Computed values

ordered In₀.₅Ga₀.₅S₀.₂₅Se₀.₇₅ [Pm, no. 6]
functional: r2SCAN+D4
formation energy: -0.7 eV/atom